Simulation summary

We ran r2SCAN on NbCr<sub>3</sub>C<sub>4</sub> in Pmmm and found that its net magnetic moment μ is 0.77 μ_B/atom. When Na<sub>2</sub>NiCoAs<sub>2</sub> in P-4m2 (-2.25% biaxial strain parallel to (110)) is calculated with WC, the net magnetic moment μ is 0.28 μ_B/atom. We ran PBEsol on Fe3Pt2Ni3 in P-4m2 and found that its net magnetic moment μ is 1.41 μ_B/atom. We ran r2SCAN on K<sub>2</sub>Cr<sub>6</sub>O<sub>13</sub> in C2/m and found that its net magnetic moment μ is 0.57 μ_B/atom. When CsNiP<sub>3</sub>O<sub>9</sub> in R3 is calculated with optB86b-vdW+U, the net magnetic moment μ is 0.14 μ_B/atom. We ran LDA on MnVPSb in P3m1 (at 2 GPa) and found that its net magnetic moment μ is 0.43 μ_B/atom. We ran WC+U on MnSbS<sub>2</sub>Br in C2/m (ferromagnetic configuration) and found that its net magnetic moment μ is 1.00 μ_B/atom. We ran PBEsol on Fe<sub>2</sub>PtCo in I4/mmm (keeping the Fe<sub>2</sub>PtPd lattice) and found that its net magnetic moment μ is 1.89 μ_B/atom. We ran PBE0 on K2MnS2 in Ibam (on the lattice of Rb2MnS2) and found that its net magnetic moment μ is 1.00 μ_B/atom. We ran rSCAN on B2 CoAl in Pm-3m and found that its net magnetic moment μ is 0.05 μ_B/atom. We ran HSE06 on a 2D slab of VS<sub>2</sub> and found that its net magnetic moment μ is 0.33 μ_B/atom. When Fe2AlO4 in Imma (on the lattice of V2AlO4) is calculated with r2SCAN, the net magnetic moment μ is 1.29 μ_B/atom.